Computed values

[r2SCAN+rVV10] Y4SiAsTe2 [P2/m]: mean Bader charge (Y) = 1.74 e, mean Bader charge (Si) = -2.17 e, mean Bader charge (As) = -1.94 e, mean Bader charge (Te) = -1.42 e
[DFT (r2SCAN)] Fe2Ga [P-62m]: mean Bader charge (Fe) = 0.07 e, mean Bader charge (Ga) = -0.15 e
[r2SCAN+U] FMn4O7 [P2_1]: mean Bader charge (Mn) = 2.01 e, mean Bader charge (O) = -1.04 e, mean Bader charge (F) = -0.73 e
[r2SCAN+rVV10] NH4Mg(HSO4)(SO4)·2H2O [P-1]: mean Bader charge (N) = -1.16 e, mean Bader charge (H) = 0.58 e, mean Bader charge (Mg) = 1.79 e, mean Bader charge (S) = 4.08 e, mean Bader charge (O) = -1.40 e
[DFT (r2SCAN)] K3O8RhY3 [R-3m]: mean Bader charge (K) = 0.83 e, mean Bader charge (Y) = 2.18 e, mean Bader charge (Rh) = 1.53 e, mean Bader charge (O) = -1.32 e
[r2SCAN+rVV10] CHKN4O [P2_1/c]: mean Bader charge (K) = 0.88 e, mean Bader charge (C) = 1.87 e, mean Bader charge (O) = -1.32 e, mean Bader charge (N) = -0.49 e, mean Bader charge (H) = 0.55 e
[DFT (r2SCAN)] Al8Au4BaSi [I4/mmm]: mean Bader charge (Ba) = 1.21 e, mean Bader charge (Au) = -3.36 e, mean Bader charge (Al) = 1.77 e, mean Bader charge (Si) = -1.96 e
[DFT (r2SCAN)] MnNi2Si [P4/mmm]: mean Bader charge (Ni) = -0.36 e, mean Bader charge (Mn) = 0.70 e, mean Bader charge (Si) = 0.02 e
[DFT (r2SCAN)] Co2In9 [P2_1/c]: mean Bader charge (Co) = -0.48 e, mean Bader charge (In) = 0.11 e
[DFT (r2SCAN)] FePTa4 [P4/mcc]: mean Bader charge (Ta) = 0.67 e, mean Bader charge (Fe) = -1.22 e, mean Bader charge (P) = -1.47 e
[r2SCAN+rVV10] C13H15NO5 [P-1]: mean Bader charge (C) = 0.40 e, mean Bader charge (H) = 0.14 e, mean Bader charge (O) = -1.23 e, mean Bader charge (N) = -1.15 e
[DFT (r2SCAN)] tristrontium silicate [I4/mcm]: mean Bader charge (Sr) = 1.60 e, mean Bader charge (Si) = 3.29 e, mean Bader charge (O) = -1.62 e
[r2SCAN+rVV10] HgPuBr6 [C2/m]: mean Bader charge (Hg) = 0.78 e, mean Bader charge (Pu) = 2.06 e, mean Bader charge (Br) = -0.47 e
[r2SCAN+U] Ba7Ca2Mn3O20V2 [R-3m]: mean Bader charge (Ba) = 1.60 e, mean Bader charge (Ca) = 1.55 e, mean Bader charge (Mn) = 1.95 e, mean Bader charge (V) = 2.24 e, mean Bader charge (O) = -1.23 e
[DFT (r2SCAN)] Mg14FeSn [Amm2]: mean Bader charge (Fe) = -3.30 e, mean Bader charge (Sn) = -2.76 e
[DFT (r2SCAN)] Bi2Pt4Sb2Ti3 [I-42m]: mean Bader charge (Ti) = 1.54 e, mean Bader charge (Pt) = -1.42 e, mean Bader charge (Bi) = 0.15 e, mean Bader charge (Sb) = 0.39 e
[r2SCAN+rVV10] Cu2Te3Zr [P2_1/m]: mean Bader charge (Cu) = 0.04 e, mean Bader charge (Zr) = 1.69 e, mean Bader charge (Te) = -0.59 e
[DFT (r2SCAN)] Rb2UTe3O12 [R-3m]: mean Bader charge (Rb) = 0.92 e, mean Bader charge (U) = 2.84 e, mean Bader charge (Te) = 3.33 e, mean Bader charge (O) = -1.22 e
[DFT (r2SCAN)] OsV2W [Fm-3m]: mean Bader charge (V) = 1.03 e, mean Bader charge (W) = -0.34 e, mean Bader charge (Os) = -1.72 e
[r2SCAN+rVV10] Cl6ErNa3 [P2_1/c]: mean Bader charge (Na) = 0.89 e, mean Bader charge (Er) = 2.13 e, mean Bader charge (Cl) = -0.80 e
[DFT (r2SCAN)] Mg2Rh3Si [Cmmm]: mean Bader charge (Mg) = 1.59 e, mean Bader charge (Rh) = -1.29 e, mean Bader charge (Si) = 0.68 e
[DFT (r2SCAN)] CuRh2 [P-3m1]: mean Bader charge (Rh) = -0.09 e, mean Bader charge (Cu) = 0.17 e
[r2SCAN+U] KNpPuBr6 [P-31c]: mean Bader charge (K) = 0.87 e, mean Bader charge (Np) = 1.96 e, mean Bader charge (Pu) = 1.56 e, mean Bader charge (Br) = -0.73 e
[DFT (r2SCAN)] CsNaThO3 [P21/m]: mean Bader charge (Cs) = 0.81 e, mean Bader charge (Na) = 0.85 e, mean Bader charge (Th) = 2.64 e, mean Bader charge (O) = -1.43 e
[r2SCAN+rVV10] C8H5BrCl3N3 [P2_1/m]: mean Bader charge (C) = 0.37 e, mean Bader charge (H) = 0.08 e, mean Bader charge (N) = -0.95 e, mean Bader charge (Br) = -0.04 e, mean Bader charge (Cl) = -0.17 e
[DFT (r2SCAN)] ScRhPtGa [I-4m2]: mean Bader charge (Sc) = 1.62 e, mean Bader charge (Rh) = -0.76 e, mean Bader charge (Pt) = -1.27 e, mean Bader charge (Ga) = 0.41 e
[r2SCAN+rVV10] AgB2Br8Tl [R-3]: mean Bader charge (Tl) = 0.75 e, mean Bader charge (Ag) = 0.56 e, mean Bader charge (B) = 1.50 e, mean Bader charge (Br) = -0.54 e
[DFT (r2SCAN)] YAu4Al8Si [I4/mmm]: mean Bader charge (Y) = 1.75 e, mean Bader charge (Au) = -3.61 e, mean Bader charge (Al) = 1.84 e, mean Bader charge (Si) = -2.04 e
[r2SCAN+rVV10] orthorhombic AgCl2Cs: mean Bader charge (Cs) = 0.86 e, mean Bader charge (Ag) = 0.56 e, mean Bader charge (Cl) = -0.71 e
[DFT (r2SCAN)] Cu3Au2Ga2 [C2/m]: mean Bader charge (Cu) = 0.05 e, mean Bader charge (Au) = -0.58 e, mean Bader charge (Ga) = 0.51 e
[DFT (r2SCAN)] Al2O5Sr2 [Ima2]: mean Bader charge (Sr) = 1.59 e, mean Bader charge (Al) = 2.56 e, mean Bader charge (O) = -1.66 e
[DFT (r2SCAN)] IrRh5 [P4/mmm]: mean Bader charge (Rh) = 0.02 e, mean Bader charge (Ir) = -0.09 e